| compound | case | method | remark | enthalpy minus the summed enthalpies of the isolated reactants, all at 298 K [kJ mol⁻¹] |
|---|---|---|---|---|
| product complex of the gas-phase protolysis Ta((CH3)3CN)(N(CH3)2)3 + CH3OH → Ta((CH3)3CN)(N(CH3)2)2(CH3O) + HN(CH3)2 | spin-zero state | PW6B95-D3(BJ)//ωB97X-D3(BJ) | not checked against measurements | -108.4 |